1. CH<sub>3</sub>-capped (101) facet of SiO<sub>2</sub> in the α-cristobalite phase with 4.9 Si–CH<sub>3</sub> bonds per nm², F atom (in F5W; bonded to W; one of 5 alike) of reacted WF6 (split into CH3F5W (with CH3 from the slab, with no bond to the surface) and F (on Si)), at a coverage of 0.61/nm²: r²SCAN ΔSCF on r²SCAN+rVV10 geometries (remark: not checked against measurements; other products may be lower) chemical shift ΔE<sub>b</sub> of the fluorine 1s binding energy relative to fluorine bonded to tungsten in WF<sub>6</sub> vapour -2.10 eV, initial-state contribution to the F 1s core-level shift relative to F bonded to W in gas-phase WF<sub>6</sub> -1.28 eV, final-state contribution to the F 1s core-level shift relative to F bonded to W in gas-phase WF<sub>6</sub> -0.82 eV
2. HfO<sub>2</sub>(-111) (monoclinic, clean surface), F atom (bonded to 2 Hf of the surface) of reacted XeF2 (split into Xe (on Hf) and 2 × F (on Hf)), at a coverage of 0.76/nm²: r²SCAN ΔSCF on r²SCAN+rVV10 geometries (remark: not checked against measurements; other products may be lower) chemical shift ΔE<sub>b</sub> of the fluorine 1s binding energy relative to fluorine bonded to xenon in XeF<sub>2</sub> vapour -1.09 eV, initial-state contribution to the F 1s core-level shift relative to F bonded to Xe in gas-phase XeF<sub>2</sub> -0.05 eV, final-state contribution to the F 1s core-level shift relative to F bonded to Xe in gas-phase XeF<sub>2</sub> -1.04 eV